Simulation summary

formula, functional, work of separation [J/m2], d_min (film–substrate) [angstrom], interface dipole potential step ΔV [eV]
C2/c Bi2Se3O10(11-1) on top of Fm-3m SnTe(100), r2SCAN+rVV10, 0.290, 2.26, 0.243